Sr6Au5Sn (Immm)
functional: DFT-r2SCAN
Bader volume averaged over Sr sites: 19.8 Å^3
Bader volume averaged over Au sites: 36.6 Å^3
Bader volume averaged over Sn sites: 41.6 Å^3

Y2ScSe3 (Immm)
functional: DFT-r2SCAN
Bader volume averaged over Y sites: 15.9 Å^3
Bader volume averaged over Sc sites: 12.2 Å^3
Bader volume averaged over Se sites: 30.9 Å^3

MoCr5Rh6 (P2/m)
functional: DFT-r2SCAN
Bader volume averaged over Mo sites: 13.5 Å^3
Bader volume averaged over Cr sites: 10.4 Å^3
Bader volume averaged over Rh sites: 16.6 Å^3

Hf2TiAlC (P4/mmm)
functional: DFT-r2SCAN
Bader volume averaged over Hf sites: 16.0 Å^3
Bader volume averaged over Ti sites: 11.8 Å^3
Bader volume averaged over Al sites: 24.9 Å^3
Bader volume averaged over C sites: 14.1 Å^3

BaMgZnS3 (Cmcm)
functional: DFT-r2SCAN
Bader volume averaged over Ba sites: 26.0 Å^3
Bader volume averaged over Mg sites: 5.9 Å^3
Bader volume averaged over Zn sites: 12.0 Å^3
Bader volume averaged over S sites: 29.9 Å^3

Ti6CuAl (P-6m2)
functional: DFT-r2SCAN
Bader volume averaged over Ti sites: 14.5 Å^3
Bader volume averaged over Cu sites: 20.8 Å^3
Bader volume averaged over Al sites: 21.9 Å^3

Sr2YPt4Ge3 (P-4m2)
functional: DFT-r2SCAN
Bader volume averaged over Sr sites: 18.1 Å^3
Bader volume averaged over Y sites: 15.4 Å^3
Bader volume averaged over Pt sites: 26.0 Å^3
Bader volume averaged over Ge sites: 18.4 Å^3

SmMoO4F (P21/c)
functional: DFT-r2SCAN
Bader volume averaged over Sm sites: 14.7 Å^3
Bader volume averaged over Mo sites: 10.4 Å^3
Bader volume averaged over O sites: 15.7 Å^3
Bader volume averaged over F sites: 14.6 Å^3

RbZn3F9 (P6/mmm)
functional: DFT-r2SCAN
Bader volume averaged over Rb sites: 27.8 Å^3
Bader volume averaged over Zn sites: 7.4 Å^3
Bader volume averaged over F sites: 14.4 Å^3

NbVPd14 (P4/mmm)
functional: DFT-r2SCAN
Bader volume averaged over Nb sites: 12.2 Å^3
Bader volume averaged over V sites: 9.9 Å^3
Bader volume averaged over Pd sites: 15.5 Å^3

CuMgInTe3 (Cm)
functional: r2SCAN+rVV10
Bader volume averaged over Cu sites: 17.4 Å^3
Bader volume averaged over Mg sites: 7.7 Å^3
Bader volume averaged over In sites: 24.6 Å^3
Bader volume averaged over Te sites: 45.5 Å^3

Y8ZnTe4Se3 (R-3m)
functional: r2SCAN+rVV10
Bader volume averaged over Y sites: 16.9 Å^3
Bader volume averaged over Zn sites: 33.4 Å^3
Bader volume averaged over Te sites: 39.9 Å^3
Bader volume averaged over Se sites: 32.3 Å^3

FeNi5 (C2/m)
functional: DFT-r2SCAN
Bader volume averaged over Fe sites: 10.1 Å^3
Bader volume averaged over Ni sites: 10.9 Å^3

ScHfAs2 (I41/amd)
functional: DFT-r2SCAN
Bader volume averaged over Sc sites: 10.9 Å^3
Bader volume averaged over Hf sites: 14.2 Å^3
Bader volume averaged over As sites: 27.3 Å^3

Ti8C3N4 (C2/m)
functional: DFT-r2SCAN
Bader volume averaged over Ti sites: 8.9 Å^3
Bader volume averaged over C sites: 12.8 Å^3
Bader volume averaged over N sites: 11.4 Å^3

Bi2InTaO7 (Imma)
functional: DFT-r2SCAN
Bader volume averaged over Bi sites: 17.6 Å^3
Bader volume averaged over In sites: 12.0 Å^3
Bader volume averaged over Ta sites: 8.9 Å^3
Bader volume averaged over O sites: 13.6 Å^3